ZrPt2S6 [C2/m, monoclinic] by vdW-DF-cx -> effective mass of electrons 0.98 m₀
Ag3Mn3VTe8 [R-3m] by PBEsol+SOC -> density of states within about 0.4 eV of the Fermi energy 0.552 states/eV per atom, largest on-site spin moment 3.625 Bohr magnetons, magnitude of the largest atomic orbital magnetic moment 0.066 Bohr magnetons
Lu2ZnNi2 [Immm, orthorhombic], -4.5% uniaxial strain along [100] by MS-B86bl -> calculated bandgap 0.00 eV
Na2LiPSe4 [I-4, tetragonal] by r2SCAN -> effective mass of electrons 0.73 m₀